Computed values

Within r2SCAN+rVV10, amorphous Hf67Mg33 oxynitride with 13% N (remark: a learned potential made the glass; this method failed its lab check; its conductivities tend to be low) is found to have a thermal conductivity (Allen-Feldman, 300 K) of 0.821 W/m-K and a 300 K thermal diffusivity of 0.319 mm²/s.

a-Al0.45La0.32Hf0.23O1.615 was studied in r2SCAN+rVV10 (remark: a learned potential made the glass; this method failed its lab check; its conductivities tend to be low), where its thermal conductivity (Allen-Feldman, 300 K) equals 0.763 W/m-K and its 300 K thermal diffusivity equals 0.341 mm²/s.

amorphous As24Se68Te8 was studied in r2SCAN+rVV10 (remark: a learned potential made the glass; this method failed its lab check; its conductivities tend to be low), where its thermal conductivity (Allen-Feldman, 300 K) equals 0.145 W/m-K and its 300 K thermal diffusivity equals 0.111 mm²/s.

Within r2SCAN+rVV10, amorphous Ta50Nb30Bi20 oxide (remark: a learned potential made the glass; this method failed its lab check; its conductivities tend to be low) is found to have a thermal conductivity (Allen-Feldman, 300 K) of 0.613 W/m-K and a 300 K thermal diffusivity of 0.295 mm²/s.

Within r2SCAN+rVV10, a-La0.74Al0.2Zr0.06O1.53 (remark: a learned potential made the glass; this method failed its lab check; its conductivities tend to be low) is found to have a thermal conductivity (Allen-Feldman, 300 K) of 0.742 W/m-K and a 300 K thermal diffusivity of 0.344 mm²/s.

Within r2SCAN+rVV10, a-As14S32Te54 (remark: a learned potential made the glass; this method failed its lab check; its conductivities tend to be low) is found to have a thermal conductivity (Allen-Feldman, 300 K) of 0.144 W/m-K and a 300 K thermal diffusivity of 0.115 mm²/s.

a-Te0.5As0.3Ge0.2 was studied in r2SCAN+rVV10 (remark: a learned potential made the glass; this method failed its lab check; its conductivities tend to be low), where its thermal conductivity (Allen-Feldman, 300 K) equals 0.136 W/m-K and its 300 K thermal diffusivity equals 0.108 mm²/s.

amorphous Hf60Y22Al18 oxynitride with 20% N was studied in r2SCAN+rVV10 (remark: a learned potential made the glass; this method failed its lab check; its conductivities tend to be low), where its thermal conductivity (Allen-Feldman, 300 K) equals 0.793 W/m-K and its 300 K thermal diffusivity equals 0.330 mm²/s.